When BaCa3La6Sc4Mg6Ge10H6 (space group P4mm) is calculated with r²SCAN, the density is 4.67 g/cm³, the energy above competing phases is 33 meV/atom, the cohesive energy is 3.84 eV/atom and the states at Fermi level is 0.19 per eV per atom.